Computed values

Sc₄Ru₃Fe in I4/mmm, (100) face, film 4.5 angstroms in thickness
functional: GGA-PBEsol
remark: doubtful
average DOS within approximately ±0.2 eV of the Fermi level: 0.868 states/eV per atom
spin polarization ratio near the Fermi energy: -30.55 %

PdNi₃B₂ in Fmm2, (110) face, film 3.7 angstroms in thickness
functional: HSE
remark: doubtful: the cells may differ in a second way, such as a distortion that only some of them made, so their differences needn't come from the stated change
average DOS within approximately ±0.2 eV of the Fermi level: 0.449 states/eV per atom

Hf₂ZrCN₂ in Immm
functional: HSE
average DOS within approximately ±0.2 eV of the Fermi level: 0.223 states/eV per atom

Mn₂Ga₂Se₅ in P3̄m1, 2D sheet, layer count 2
functional: r2SCAN+rVV10
remark: not the ground state
average DOS within approximately ±0.2 eV of the Fermi level: 0.058 states/eV per atom
highest spin moment of any atom: 4.524 μB

Fe₃CoPt₄ in P4/mmm, (110) face, film 7.6 angstroms in thickness
functional: HISS
remark: doubtful: the cells may be in different spin or electronic states, so their differences needn't come from the stated change
average DOS within approximately ±0.2 eV of the Fermi level: 0.269 states/eV per atom
spin polarization ratio near the Fermi energy: -36.42 %
highest spin moment of any atom: 3.604 μB

Cu₂ZnO₃ in Pmmn, (100) face, film 5.9 angstroms in thickness
functional: HSE
average DOS within approximately ±0.2 eV of the Fermi level: 0.389 states/eV per atom

Ba₂Au₆Ge₃ in P6̄2m, (101̄0) face, film 13.6 angstroms in thickness
functional: GGA-PBEsol
remark: doubtful
average DOS within approximately ±0.2 eV of the Fermi level: 0.386 states/eV per atom

V2MoMn in Fm-3m, (110) surface, 10.4 Å film
functional: GGA-PBEsol
average DOS within approximately ±0.2 eV of the Fermi level: 0.913 states/eV per atom

Mg2LaZn2Sn2 in R-3m, (11-20) surface, 7.0 Å film
functional: GGA-PBEsol
average DOS within approximately ±0.2 eV of the Fermi level: 0.392 states/eV per atom

TiNiGe, (110)-oriented film, roughly 8 angstroms thick, using the ordered phase's crystallographic axes, outermost germanium atoms replaced by tin
functional: optB86b-vdW
average DOS within approximately ±0.2 eV of the Fermi level: 0.698 states/eV per atom

PtInF₆ in C2/m
functional: r2SCAN+rVV10
remark: doubtful: the average over energy may be far from the value at the Fermi level itself, and can even change the other way
average DOS within approximately ±0.2 eV of the Fermi level: 0.627 states/eV per atom

TaMoTe4 in Pmn21, sheet, 2 layers
functional: HSE06+D3(BJ)
average DOS within approximately ±0.2 eV of the Fermi level: 0.338 states/eV per atom